First-principles data

Formula, Symmetry, System, Theory, Remark, Result
cuprite Cu2O, -, "interstitial H atom (H_i), total magnetic moment 0 μB for q = +1 and 1 μB for q = 0, metastable configuration at q = 0", DD-r²SCAN, "one vibration describes it poorly; such barriers missed their lab check, and real ones can be far lower", classical hole capture barrier at charge 0 from the configuration coordinate diagram 1.22 eV
a free-standing (0001) film of 7 cation layers cut from wurtzite (P63mc) ZnO, -, "2×2 cell, with 2 × (OH⁻ added on the positive face and H⁺ added on the negative face), doped with 1 Ga for Zn and 1 N for O per 36 Å² cell, dopants in the middle layers", r²SCAN+rVV10, not checked against measurements, "layer-resolved mean bond-vector change on doping, cation layer 1 from the positive polar surface 0.01 Å; layer-resolved mean bond-vector change on doping, cation layer 2 from the positive polar surface 0.01 Å; layer-resolved mean bond-vector change on doping, cation layer 3 from the positive polar surface 0.04 Å; layer-resolved mean bond-vector change on doping, cation layer 4 from the positive polar surface 0.09 Å; layer-resolved mean bond-vector change on doping, cation layer 5 from the positive polar surface 0.05 Å; layer-resolved mean bond-vector change on doping, cation layer 6 from the positive polar surface 0.01 Å"
"Si(110), with one H on each top Si atom", -, "etch step H2O2(g) → H2O (near the surface, with no covalent bond to it) + O (on the site's own Si and its neighbour H), with the surface's Si-H parted (the first reaction of H2O2 near the Si-Si back bond of (*Si)(*SiH)2SiH), 1.25 nm² cell", transition-state theory on r²SCAN+rVV10, this method missed its lab check on barriers; another bond may react more easily, log₁₀ of the barrier-crossing rate (s⁻¹ per free site) from the gas phase at 25 °C and 1 Torr -6.1; log₁₀ of the barrier-crossing rate (s⁻¹ per free site) from the gas phase at 250 °C and 1 Torr -2.2; log₁₀ of the barrier-crossing rate (s⁻¹ per free site) from the gas phase at 600 °C and 1 Torr 0.2; log10(k/s⁻¹) for barrier crossing from the adsorbed state at 25 °C -0.2; log10(k/s⁻¹) for barrier crossing from the adsorbed state at 250 °C 4.9
2H-MoS2, P63/mmc, "P on S's site next to a vacancy of Mo, 2H polytype, at the measured lattice, charge -3, atom: S with 1 P at 2.08 Å and 2 Mo at 2.42 Å, 1.9 Å from the defect", PBEsol ΔSCF on r²SCAN geometries, "such values missed their lab check, which had only other elements; an unsure alignment", ΔBE(S 2p) vs. defect-free bulk -0.73 eV
zinc blende GaAs, -, "O substitutional on As (O_As), total magnetic moment 1 μB for q = 0 and 0 μB for q = -1", HSE06, one charge is never the lowest (negative U); one vibration describes it poorly; from an extrapolated curve; such values missed their lab check, dimensionless Huang–Rhys coupling constant S for the defect relaxing in charge state 0 from its charge -1 geometry 64
Ru, "P63/mmc, #194", "substitutional Ni impurity (Ni_Ru), supercell size: 96 sites", r2SCAN, -, Ni magnetic moment 0.00 μ_B
CuAu-ordered Ga0.5Al0.5As, -, "K substitutional on Ga (K_Ga), ordered alloy", r²SCAN with HSE06 band edges, "unreliable, as a larger cell changes the relaxation energy greatly", lattice relaxation energy for hole capture by the -2 charge state 0.26 eV; mean energy of the phonons coupled to hole capture by a centre of charge -2 17 meV
atomic H adsorbed on Ru/Si-terminated CsCl-type RuSi(110) precovered with 12.3 H per nm², -, 0.97 nm² cell, rev-vdW-DF2, this method missed its lab check on clean surfaces, formation energy referenced to gas-phase H2 -0.04 eV; adsorption energy penalty vs. the clean surface (positive = weaker binding) 0.19 eV
"hydroxylated monoclinic HfO2(-111), with 2.3 terminal OH and 2.3 bridging OH per nm²", -, "N atom (bonded to C and Mo; one of 2 alike) of intact adsorbed Mo(NtBu)2(NMe2)2, coverage 0.57 per nm²", r²SCAN on r²SCAN+rVV10 geometries, -, "Bader charge on N in the ground state -1.10 e; Bader charge on N in the core-hole state, including the charge of the hole -1.05 e; number of electrons gained by the adsorbate on core-hole formation from Bader analysis, which overestimates the charge transfer 0.20; full span of initial-state N 1s XPS shifts within the set of like atoms (highest − lowest) 0.13 eV"
"In-Ga-Zn oxide (amorphous, 3:2:1 metal atomic ratio)", -, "In atom (neighbours O at 2.12, 2.13, 2.13, 2.17 and 2.18 Å; nearest metal Zn at 2.99 Å; 2.37 Å from the defect) at an O vacancy (charge +2; the missing O was bonded to 2 In and 1 Ga; nearest metals Ga at 2.1 Å, In at 2.4 Å, In at 2.4 Å, In at 3.5 Å and Ga at 3.7 Å)", HSE06 on r²SCAN geometries, "such values missed their lab check, which had only other elements; a learned potential made the glass", ¹¹⁵In quadrupolar coupling constant C_Q 193 MHz; quadrupolar asymmetry 0.69
3C-SiC, -, "vacancy–N complex (V_Si–N_C), most stable configuration of each charge state", HSE06, the spin is unsure; not checked against measurements, "Fermi level above EV at which the stable charge state changes between +1 and 0, for a hydrostatic volume change of -1.5% 0.101 eV; Fermi level above EV at which the stable charge state changes between +1 and 0, for a hydrostatic volume change of +1.5% 0.098 eV; charge transition level ε(+1/0) relative to the VBM at -2% biaxial strain in the (001) plane, most favorable defect orientation 0.036 eV; defect level E(+1/0) − Ev in the most stable orientation, uniaxially stressed along [110] to -1% strain 0.035 eV; defect level E(+1/0) − Ev in the most stable orientation, uniaxially stressed along [110] to +1% strain 0.069 eV"
gaseous WO, -, name: tungsten monoxide, G0W0@ωB97X-D3(BJ)//ωB97X-D3(BJ), not checked against measurements; a ground state's spin is unsure, "IE of occupied level 1, numbered from the top with degenerate levels merged 7.6 eV; IE of occupied level 2, numbered from the top with degenerate levels merged 8.9 eV; IE of occupied level 3, numbered from the top with degenerate levels merged 9.1 eV; IE of occupied level 4, numbered from the top with degenerate levels merged 13.8 eV; IE of occupied level 5, numbered from the top with degenerate levels merged 14.1 eV; IE of occupied level 6, numbered from the top with degenerate levels merged 28.8 eV"
aqueous H2O2/NH3 oxidation of the edge Si(OH)2-Si bond on an H-terminated Si10 cage representing Si(100), -, "+3 explicit H2O, [preassociated etchant] = 1 M, stepwise oxidation", r²SCAN-D4/SMD//B3LYP-D4, this method missed its lab check; the change with temperature is unreliable, log10 of the Eyring rate constant per bond (s⁻¹) at 80 °C and 1 M preassociated etchant 5.6
the reaction Al(CH3CH(CH2)CH3)3* → Al(CH3CH(CH2)CH3)2* + CH3CH(CH2)CH3* on Al-terminated RuAl(100) precovered with 1.2 dmbd per nm², -, "1.61 nm² cell, dmbd: 2,3-dimethylbutadiene", harmonic transition-state theory on r²SCAN+rVV10//rev-vdW-DF2, "the same calculation in rev-vdW-DF2 missed its lab check on clean surfaces' barriers; any barrier to entering the layer is left out; may be too fast, as any rise to the separated fragments isn't counted", "base-10 logarithm of the reaction probability per incident gas molecule at 300 °C, if not blocked by the layer -8.2"
cubic diamond (C), -, "vacancy–vacancy complex (V_C–V_C), charge -1, spin 1/2, about Cs symmetry, nucleus: C with 4 C at 1.54 to 1.55 Å, 5.3 Å from the atom with the most spin, mean of 2 alike", DD-PBE0 on HSE06 geometries, may be spin-contaminated, "¹³C isotropic hyperfine parameter a_iso -25.0 MHz; dipolar part of the ¹³C hyperfine interaction, (A∥ − A_iso)/2 -3.61 MHz; local spin population from Voronoi analysis -0.028 electrons"
β-Ga2O3(010) slab with a fluorinated surface holding 11.6 F per nm², -, "ligand transfer F* + TiCl4 → Cl* + TiFCl3, which hands Cl to a top Ga atom (originally bonded to 3 F and 2 O), 1.37 nm² surface cell", HSE06-D3(BJ)//r²SCAN+rVV10, "r2SCAN+rVV10 missed its lab check on barriers; a higher saddle may lie on the way; a lower path may exist; a more strongly bound state lies off this path; the saddle may be that of another motion; the surface is metastable, as it has a lower form", overall activation barrier including product desorption (maximum energy increase from any state to a subsequent one) 1.22 eV
pristine Pt(111), -, "N atom (in C6H18HfN3; bonded to 2 C and Hf, and to Pt of the surface) of the adsorbed product of the step Hf(NMe2)4 → Hf(NMe2)3* + NMe2*, θ = 0.94 nm⁻²", r²SCAN+rVV10, the program warned about the relaxation's electronic state; the product may have lower forms, nitrogen–carbon bond length 1.47 Å; nitrogen–hafnium bond length 2.19 Å; nitrogen–platinum bond distance to the surface 2.15 Å; vertical offset Δz from the highest non-H atom of the pre-adsorption surface 2.4 Å
"Cd(OH)(H2O)2–TeH + H3O⁺(aq) (Cd–Te acid hydrolysis, CdTe cluster model)", -, "with 3 extra water molecules treated explicitly, 1 mol L⁻¹ etchant, via hydrolysis", ωB97M-V/SMD//B3LYP-D4, "this method missed its lab check; the metal has fewer neighbors than in many solids, so may react far more easily than its film; the metal may hold too few waters; ωB97M-V's barriers on metals are below measured ones", activation free energy at 25 °C (largest rise from the reactants or any earlier minimum) 46.6 kJ/mol; log10 of the per-bond transition state theory rate in s⁻¹ at 25 °C in 1 M etchant 4.6
interstitial Be in amorphous Ni60Nb40, -, "relaxed from the largest voids, site-averaged", RPBE on r²SCAN geometries, the same calculation in r2SCAN missed its lab check; a learned potential made the glass; other atoms move most in some hops; single hops understate the barrier to diffusion, "single-hop diffusion barrier, easiest hop 1.04 eV"
SrF2(111) facet, -, "reaction Sr(NMe2)* + F* + HNMe2(g) → Sr(NMe2)2* + HF(g) at a top Sr atom (originally bonded to 7 F), 1.29 nm² surface cell", r²SCAN+rVV10, not checked against measurements, ligand uptake energy (negative = exothermic) 2.19 eV
Al2O3/In0.5Ga0.5As(110) with As_Ga near the interface, -, "9.1 Å into In0.5Ga0.5As from interface 2, lower (110) face of In0.5Ga0.5As against Al2O3, site bonded to 4 As", HSE06, one site in one model; this method missed its lab check, vertical charge transition level above the In0.5Ga0.5As VBM (charge +2 → +1) 0.38 eV; lattice relaxation energy following the vertical +2 → +1 transition 0.20 eV; vertical charge transition level above the In0.5Ga0.5As VBM (charge +1 → +2) 0.00 eV; lattice relaxation energy following the vertical +1 → +2 transition 0.19 eV; configuration coordinate displacement ΔQ for the +2/+1 transition 2.5 amu^½ Å
vitreous InGaZnO4, -, "reaction In-O + H2 → In-H + H-O of one molecule with one In-O bond, single representative site, r(In–O) = 2.19 Å, 6 O on the attacked In, 4 In on the leaving O, angles to the bond 108°/112°/139°", r²SCAN+rVV10, not checked against measurements; a learned potential made the glass; the search is unsure in glasses with a metal, insertion energy of the intact molecule from the gas phase to a site beside the bond in the empty glass 0.66 eV
monoclinic ZrO2, P21/c, "La on Zr's site next to Ta on Zr's site, charge +1, spin 1/2, about C1 symmetry, nucleus: O with 1 O at 2.09 Å, 1 Ta at 2.12 Å and 3 Zr at 2.22 to 2.71 Å, with the most spin", HSE06, "a lower, rearranged state exists", integrated p spin density inside the atomic PAW sphere 0.484 electrons
"In-Ga-Zn oxide (amorphous, 1:3:6 metal atomic ratio)", -, "O atom (bonded to 1 In, 1 Ga and 2 Zn; 3.11 Å from the defect) at an O vacancy (charge 0; the missing O was bonded to 3 In and 1 Zn; nearest metals In at 2.0 Å, Zn at 2.4 Å, In at 2.5 Å, In at 2.5 Å and In at 3.0 Å)", LAK on r²SCAN geometries, such values missed their lab check; a learned potential made the glass; it may ionize in a larger cell, ¹⁷O QCC (C_Q) -1.95 MHz
Pca2_1 Hf0.5Zr0.5O2 (100) slab in vacuum (6 cation layers), -, "polarization along c, alternating Hf and Zr planes, 2 O replaced by NH per 26 Å² cell on each surface", HSE06 on r²SCAN+rVV10 geometries, not checked against measurements; the bare film is only metastable; sensitive to the arrangement of H, "ionization potential change ΔI compared with the bare slab (bulk valence band top to vacuum level, both faces averaged) -2.08 eV"
RuO2(110)-supported Zn_4 cluster (bare support), -, lowest-energy 3D or upright configuration, PBEsol, the slab's magnetism may be an artefact, "closest Zn···Zn contact within the cluster 2.49 Å; nearest-neighbour distance to surface O 1.87 Å; net Bader charge of the cluster 1.75 e; cluster net spin magnetic moment from Hirshfeld analysis 0.0 μ_B; E_adh (vs. isolated cluster at its as-adsorbed geometry, positive if bound) 4.70 eV"
the reaction SiBrI* → SiI* + Br* on Si/Ti-terminated C54-TiSi2(131) (axes a < b < c), -, -, harmonic transition-state theory on optB88-vdW//rev-vdW-DF2, the same calculation in rev-vdW-DF2 missed its lab check on barriers; further bonds break past the saddle, log10 of the reverse reaction rate per site in s⁻¹ at unit coverages and 300 °C 6.8
O-doped wurtzite AlN with O on 6.25% of anion sites and charge-compensating vacancies on 2.08% of cation sites, -, "(0001) film at 0% biaxial strain, Al47N45O3 cell, uniform polarization reversal through the layered hexagonal structure", LDA, the same calculation in r2SCAN+rVV10 missed its lab check; real films switch at far lower fields, "forward intrinsic coercive field (maximum-slope estimate from the switching path) 36.6 MV/cm; backward-switching intrinsic Ec, from the steepest gradient of the energy–polarization path 36.5 MV/cm"
an N dangling bond (backed by two Al and one Ga) near the interface of Si3N4 on the polar faces of Al0.25Ga0.75N, -, "0.8 Å into the Al0.25Ga0.75N from interface 2, the N face, (000-1), of Al0.25Ga0.75N against Si3N4, total charge 0, reaction: N-H → bare N + H on a nearby anion", HISS, one path at one site in one model; not checked against measurements, forward reaction barrier 1.07 eV; reverse barrier 1.00 eV; ΔE_rxn 0.08 eV
metal-ferroelectric-metal stack of (111)-oriented Pca2_1 Hf0.5Zr0.5O2 and Rh(111) electrodes at zero bias, -, "6 cation planes thick, ordered alloy, fcc Rh strained to fit the film, abrupt single-domain model, polarization counted from cubic fluorite, with 1/2 O added for each outermost cation at its top interface, polarized away from the top interface", r²SCAN+rVV10, not checked against measurements; includes any change in the interface's reconstruction, "relative formation energy ΔEf (stoichiometric interface as zero, O2 reservoir at 0 K, uncorrected) -1.88 eV per O added"
"(Mg, W) co-doped monoclinic HfO2 (P21/c) with 6.25% Mg and 6.25% W on the cation sites", -, "relaxed lattice parameters and positions (zero stress), one Hf28Mg2W2O64 SQS, no configurational averaging", HSE06, -, mean static relative permittivity at constant strain 18.3; lowest principal static dielectric constant at constant strain 15.0; intermediate principal value of the clamped static dielectric tensor 19.1; largest principal static εr at constant strain 20.7
non-crystalline SiO2 with free OH at an areal density of 1.4 nm⁻², -, "etch step (*O)SiF3 + HF(g) + HF(g) → *OH + HF(g) + SiF4(g) (HF breaking the last Si-O back bond, with a second HF as the proton's relay; once the site has reacted with 2 HF), Si site with initial Si-F bond lengths of 1.56, 1.57 and 1.58 Å and Si-O of 1.59 Å, cleavage of the 1.59 Å bond, 1.45 nm² surface cell", transition-state theory on RPBE//r²SCAN+rVV10, "r2SCAN+rVV10 missed its lab check on barriers; a lower path may exist; one patch of a glass that a learned potential made; one site of one small amorphous model; the barrier may be largely the molecule's release from another site; the surface is metastable, as it has a lower form", log10(k/s⁻¹) for barrier crossing from the adsorbed state at 25 °C -9.6; log10(k/s⁻¹) for barrier crossing from the adsorbed state at 250 °C -0.2; log10(k/s⁻¹) for barrier crossing from the adsorbed state at 600 °C 4.8